HSE06 gives silver at the niobium position (Ag_{Nb}) in ferroelectric NbLiO3 (R3c) (remark: less sure for a partly filled d or f shell; a charge may not be stable; the carriers may be the host's own; the host's gap is unsure) a (5+/4+) level relative to the valence band maximum of 0.50 eV and a (5+/4+) level's depth below the conduction band minimum of 4.63 eV.

HSE06 gives the vacancy-vacancy pair (Vac_{O}–Vac_{Hf}) in m-HfO2 (3-coordinate O site, mean O–Hf bond length 2.08 Å, spin-only moments 2 μB (charge +2) and 1 μB (charge +1)) a (2+/1+) level relative to the valence band maximum of 0.65 eV and a (2+/1+) level's depth below the conduction band minimum of 5.07 eV.

HSE06 gives rhenium at the gallium position (Re_{Ga}) in monoclinic Ga2O3 (at the Ga site with 6 O neighbors (average distance 2.00 Å), spin moment 0 μB in the +4 charge state and 1 μB in the +3 charge state, with the +4 charge state in a metastable structure) a (4+/3+) level relative to the valence band maximum of 0.41 eV and a (4+/3+) level's depth below the conduction band minimum of 3.80 eV.

DD-r2SCAN gives cobalt at the aluminum position (Co_{Al}) in rhombohedral AlLaO3 (spin state with total moment 1 μB for defect charge +1 and 0 μB for defect charge 0) (remark: a lower electronic state was found) a (1+/0) level relative to the valence band maximum of 1.29 eV and a (1+/0) level's depth below the conduction band minimum of 4.95 eV.